Simulation summary

HSE predicts that a nearest-neighbor V_Mg–V_O pair in MgO (charge +1, spin 1/2, about C4v symmetry, nucleus: Mg with 6 O at 2.00 to 2.24 Å, 2.24 Å from the atom with the most spin) has a ²⁵Mg nuclear quadrupole coupling constant of 6.11 MHz, an electric field gradient asymmetry parameter of 0.00, an integrated spin magnetization in the atom's Voronoi volume of 0.008 electrons, a s-orbital spin population in the atom's PAW sphere of -0.002 electrons, a PAW-sphere p spin population of the atom of 0.001 electrons and a d-orbital spin population in the atom's PAW sphere of 0.003 electrons.